According to r2SCAN, CrMnRuGe in I4̄m2 has a D(E_F) of 0.39 per eV per atom. According to r²SCAN+U, Cu₂MnTi₃(PO₄)₆ in P1 has a D(E_F) of 0.22 per eV per atom. According to r2SCAN, ordered Ba₁.₅Sr₀.₅Mg in P4/mmm has a D(E_F) of 0.85 per eV per atom. At the r2SCAN level, Y₂Cr₂Ni₁₅ in R3̄m shows a D(E_F) of 0.97 per eV per atom. According to r2SCAN, Ba₂SrAg in P4mm has a D(E_F) of 0.56 per eV per atom. According to r²SCAN+rVV10, Ba₃Ir in Cmmm has a D(E_F) of 0.63 per eV per atom. At the r2SCAN level, Sr5Ca7 in Pmm2 shows a D(E_F) of 0.39 per eV per atom. According to r2SCAN, LaYCo₈B₂ in P6/mmm has a D(E_F) of 0.50 per eV per atom. At the r2SCAN level, Ni₄Pd₅ in I4/mmm shows a D(E_F) of 0.61 per eV per atom. According to r2SCAN, NiPd₂ in Immm has a D(E_F) of 0.79 per eV per atom. At the r2SCAN level, BaSr2Mg2 in Cmcm shows a D(E_F) of 0.64 per eV per atom. At the r2SCAN level, LiSr₈ in I4/mmm shows a D(E_F) of 0.74 per eV per atom. At the r2SCAN level, FeAl₂Si₂ in C2/m shows a D(E_F) of 0.26 per eV per atom. At the r2SCAN level, Ba4CaAg in P4/mmm shows a D(E_F) of 0.55 per eV per atom.